Simulation summary

compound	case	theory	remark	result
gas-phase dissociation OtBu⁺ (rearranged) → Me2CO + CH3⁺	parent molecule: tert-butoxyl radical	ωB97M-V//ωB97X-D3(BJ)	not checked against measurements	dissociation energy at 0 K 4.02 eV
a-InZnO (In:Zn = 1:3)	In atom (bonded to 5 O at 2.07 to 2.18 Å), no defects, quench #4	LAK on r2SCAN geometries	such values missed their lab check, which had only other elements; a learned potential made the glass	quadrupole coupling C_Q of ¹¹⁵In 282 MHz